First-principles data

We ran r²SCAN on Pb_Hf in a-Hf–O (33.3 at.% Hf and 66.7 at.% O) (mean over sites, Fermi level at the valence band's top, against fcc Pb and hcp Hf) (remark: the same calculation in HSE06 failed its lab check; a learned potential made the glass) and found that its defect formation enthalpy in charge state +1 is 8.57 eV, its defect formation enthalpy in charge state 0 is 8.76 eV, its defect formation enthalpy in charge state -1 is 10.74 eV and its defect formation enthalpy in charge state -2 is 12.15 eV. When a-Nb0.37La0.36Hf0.27O2.005 is calculated with r2SCAN+rVV10 (remark: a learned potential made the glass), the ε∞ is 4.42 and the static relative permittivity is 24.1. We ran r2SCAN+rVV10 on amorphous Sn65In35 oxide (remark: a learned potential made the glass) and found that its specific heat capacity in the harmonic approximation at 100 K is 0.157 J/(g K), its specific heat capacity in the harmonic approximation at 150 K is 0.233 J/(g K), its specific heat capacity in the harmonic approximation at 200 K is 0.292 J/(g K), its specific heat capacity in the harmonic approximation at 250 K is 0.336 J/(g K), its specific heat capacity in the harmonic approximation at 300 K is 0.368 J/(g K) and its specific heat capacity in the harmonic approximation at 400 K is 0.409 J/(g K). When amorphous Si51Al34La15 oxynitride with 39% N is calculated with r2SCAN+rVV10 (remark: a learned potential made the glass), the mean Born charge of Al is 2.76 e, the mean Born charge of La is 3.99 e, the mean Born charge of N is -2.33 e, the mean Born charge of O is -2.02 e and the mean Born charge of Si is 3.14 e.